V2P5O16 (P2/c, #13) / r²SCAN / elongation ratio of the Wulff shape: 1 / flatness of the equilibrium crystal shape: 1.25 / Wulff area fraction of the main facet family: 37 % / weighted surface energy of the Wulff shape: 0.82 J m-2 / formation energy E_f of 5 nm NPs: -2.321 eV/atom / sphericity Ψ of the equilibrium particle shape: 0.89
BeCdSi2As4 (I-42m, #121) / the study of doping limits (r2SCAN, against HSE06's band edges) / EC − EF at the n-type doping limit: -0.04 eV / p-type dopability limit above the valence band edge: 0.00 eV
HfRh6Al5 (Cmmm) / r²SCAN / elongation ratio of the Wulff shape: 1.01 / flatness of the equilibrium crystal shape: 1.04 / weighted surface energy of the Wulff shape: 1.903 J m-2 / formation energy E_f of 5 nm NPs: -0.902 eV/atom / sphericity Ψ of the equilibrium particle shape: 0.92
LaCuO3 (R-3c, #167) / r2SCAN+U / largest atomic magnetic moment: 0.79 Bohr magnetons / magnetisation μ0M: 0.00 T / energy by which FM order is favored over the best competing order: -184 meV per magnetic atom
La2Pd4Cu3 (Cmce, #64), (010) surface plane / the study of adsorption in HSE06 (starting from r2SCAN's structures) / CO adsorption energy (HSE06): -1.017 eV
HoRh3As2 (C2/m), (101) surface / r²SCAN / surface energy σ: 1.52 J m-2
RbTlS4 (P4/nbm, #125), (103) surface plane / r2SCAN+rVV10 (remark: perhaps lowered by a distortion) / surface energy σ: 0.36 J m-2
AgIn2AsS2 (I-4m2) / r2SCAN+rVV10 / theoretical density: 5.17 g/cm³ / energy relative to competing phases: 53 meV per atom / energy of cohesion: 3.40 eV/atom
Ga4C3 (R-3m, #166) / r²SCAN / theoretical density: 6.06 g/cm³ / energy of cohesion: 4.42 eV/atom
Ni2ZrGe (Pnma, #62), slab: large / r²SCAN (remark: +1.37 eV and +1.16 eV on other faces) / E_ads(H) − E_ads(CO) (r²SCAN): 1.42 eV
ordered Ge0.125Si0.875O2 (P3_121, #152) / r²SCAN (remark: with most of the surface rearranged) / elongation ratio of the Wulff shape: 1 / flatness of the equilibrium crystal shape: 1.11 / Wulff area fraction of the main facet family: 99 % / weighted surface energy of the Wulff shape: 1.315 J m-2 / formation energy E_f of 5 nm NPs: -2.703 eV/atom / sphericity Ψ of the equilibrium particle shape: 0.81
Sr2Zn3(PO4)2(TeO3)2 (P21/c) / HSE06 / calculated bandgap energy: 5.35 eV